First-principles data

With r2SCAN meta-GGA, we obtain for dititanium carbide(011̄3) surface (P3̄m1, no. 164) a work function φ of 3.74 eV.